Calculated properties

With ωB97M-V//r2SCAN+rVV10, we obtain for the reaction Hf* + 4 F* → Hf vacancy + HfF4(g) at a top Hf atom (originally bonded to 6 F) on amorphous HfF₄ model (1.39 nm² cell) (remark: not checked against measurements; one site of one small amorphous model) a desorption energy (E_des) of the etch product of 3.05 eV.
With r2SCAN+rVV10, we obtain for one H2O molecule in amorphous-phase AlN (at one cell's lowest site, centred 2.15 Å from the nearest atom of the undisturbed glass, closest contact H to N 1.44 Å, at rest) (remark: a learned potential made the glass; for the intact gas, which may also react with the glass) a guest harm. vib. freq. (highest, glass fixed) of 3330 cm⁻¹, an ω_harm of the guest (2nd highest mode, fixed host) of 1790 cm⁻¹, a harmonic wavenumber ν̃ of the 3rd highest guest mode in a rigid glass matrix of 1280 cm⁻¹, a 4th highest harmonic vibrational wavenumber of the guest in the rigid glass of 1200 cm⁻¹, a 5th highest harmonic vibrational wavenumber of the guest in the rigid glass of 910 cm⁻¹ and a 6th highest harmonic vibrational wavenumber of the guest in the rigid glass of 820 cm⁻¹.
Calculations on the complex formed by a titanium atom occupying a silicon lattice site and a vacancy on the carbon sublattice in 4H-SiC (P6₃mc) (on the hexagonal site of C and the quasi-cubic site of Si, net spin 0 μB at charge +2 and 1 μB at charge +1) with DFT-HSE06 (remark: such values missed their lab check) yield an emission linewidth at 0 K for electron capture by the +2 charge state of 0.36 eV.
With CCSD(T)//PBE0-D3(BJ), we obtain for the gas-phase reaction GeCl3(O2CH) → GeHCl3 + CO2 (remark: not checked against measurements) an enthalpy of activation at 298 K (one step) of 211.6 kJ mol⁻¹.